First-principles data

Ga₂AsTe (P6₃/mmc) was studied in PBEsol+SOC (remark: doubtful), where its mean density of states in a window of roughly ±0.2 eV centred on E_F equals 0.397 states/eV per atom.